Formula & Symmetry & Case & Theory & Remark & Highest spin moment of any atom [Bohr magnetons] \\
\hline
thortveitite-type indium digermanate & - & $\mathrm{N_{O}}$ (site 3 of 3), 1 in 21 & r2SCAN & doubtful & 0.616 \\
molybdenum(IV) selenide & P6$_{3}$/mmc & $\mathrm{Fe_{Mo}}$, under -3% of biaxial strain in the (0001) plane, 1 in 8 & LDA+U & - & 2.887 \\
gallium monotelluride & - & $\mathrm{Ga_{Te}}^{×}$ in a sheet, 36-atom cell & PBE & - & 0.103 \\
Ge$_{3}$N$_{8}$Si$_{3}$ & P-6 & $\mathrm{V_{N}}^{×}$ (next to 3 Si), 28-atom cell & LDA & - & 0.243 \\
CdNi$_{4}$O$_{8}$Zn & I-4 & - & r2SCAN & - & 0.857 \\
FeI$_{6}$Ti & R3 & two-dimensional crystal, 1 layer & LDA & - & 3.361 \\
defect chalcopyrite mercury selenogallate & I-4 & $\mathrm{Se_{Ga}}^{×}$ (site 2 of 2), 35-atom cell & PBEsol & doubtful: the result may have an error that comes from the set-up or the analysis & 0.217 \\
MoO$_{6}$Ta$_{2}$V & R3 & - & r2SCAN+rVV10 & - & 2.175 \\